Simulation summary

| crystal | space group | system | method | remark | common logarithm of the equilibrium P-to-host atom ratio in solid solution at 100 °C | common logarithm of the equilibrium P-to-host atom ratio in solid solution at 400 °C | common logarithm of the equilibrium P-to-host atom ratio in solid solution at 800 °C |
|---|---|---|---|---|---|---|---|
| MoSi2 | I4/mmm | interstitial P, under 1 bar of P2, if no compound forms | PBEsol on rescaled r²SCAN geometries | not checked against measurements | -62.9 | -37.0 | -24.8 |
| Ti | P63/mmc | interstitial P, under 1 bar each of PH3 and H2, if no compound forms | r²SCAN+rVV10 on rescaled r²SCAN geometries | not checked against measurements; beyond the dilute limit, so only a formal value | 18.8 | 10.6 | 7.0 |